Computed values

PET-OMat-S (machine-learned potential) run on CoNi2Li (P4/mmm) finished: GH = 56.41 GPa, Young's modulus (Voigt–Reuss–Hill average) = 141.6 GPa, second-order elastic constant C11 = 230.1 GPa, second-order elastic constant C12 = 15.36 GPa, second-order elastic constant C13 = 67.99 GPa, second-order elastic constant C33 = 118.6 GPa